{"compound": "Pt₂In₃", "space_group": "P3̄m1", "method": "r2SCAN+rVV10", "volume per atom [A^3/atom]": 19.9}
{"compound": "Si2BP", "space_group": "I-42d", "method": "r2SCAN+rVV10", "incompressibility [GPa]": 127}